DFT results

MACE-MPA-0 (machine-learned potential) gives Mn$_{3}$As$_{2}$O$_{8}$ [P-1] (remark: not the ground state; without LO-TO splitting) a highest phonon wavenumber at q = 0 (without LO–TO splitting) of 794 1/cm.

rVV10 predicts that C$_{52}$H$_{62}$Si$_{2}$ [P-1] (remark: doubtful: the cell isn't fully relaxed; without LO-TO splitting) has a highest phonon wavenumber at q = 0 (without LO–TO splitting) of 3143 1/cm.

PET-OMat-S (machine-learned potential) predicts that Sc$_{3}$FeIn intermetallic [Pm-3m] (remark: without LO-TO splitting) has a highest phonon wavenumber at q = 0 (without LO–TO splitting) of 244 1/cm.

PET-OMat-S (machine-learned potential) predicts that CeYNi$_{2}$Bi$_{2}$ intermetallic [P-4m2] (remark: without LO-TO splitting) has a highest phonon wavenumber at q = 0 (without LO–TO splitting) of 163 1/cm.

PBEsol gives PdPtGeSi [P4mm] (remark: without LO-TO splitting) a highest phonon wavenumber at q = 0 (without LO–TO splitting) of 329 1/cm.

PET-MAD-S 1.6 (machine-learned potential) gives SbGa3P4 [P3m1] (remark: without LO-TO splitting) a highest phonon wavenumber at q = 0 (without LO–TO splitting) of 372 1/cm.

PET-OMat-S (machine-learned potential) predicts that Nb$_{2}$Os$_{3}$Sn$_{2}$ intermetallic [R3m] (remark: without LO-TO splitting) has a highest phonon wavenumber at q = 0 (without LO–TO splitting) of 219 1/cm.

SevenNet-l3i5 (machine-learned potential) gives HfCrIr6 [P4/mmm] (remark: without LO-TO splitting) a highest phonon wavenumber at q = 0 (without LO–TO splitting) of 230 1/cm.

PBEsol gives Li$_{7}$Ga intermetallic [P-1] (remark: without LO-TO splitting) a highest phonon wavenumber at q = 0 (without LO–TO splitting) of 378 1/cm.

CHGNet 0.3.0 (machine-learned potential) gives CuPt-ordered Ga2PAs [R3m] (at 0.5 GPa) (remark: without LO-TO splitting) a highest phonon wavenumber at q = 0 (without LO–TO splitting) of 244 1/cm.

PET-MAD-S 1.6 (machine-learned potential) gives the strontium cadmium silicide Sr$_{3}$Cd$_{4}$Si$_{2}$ [C2/m] (remark: without LO-TO splitting) a highest phonon wavenumber at q = 0 (without LO–TO splitting) of 253 1/cm.

SevenNet-0+D3(BJ) (machine-learned potential) gives AgCdCO$_{3}$H [P-6m2] (remark: without LO-TO splitting) a highest phonon wavenumber at q = 0 (without LO–TO splitting) of 1922 1/cm.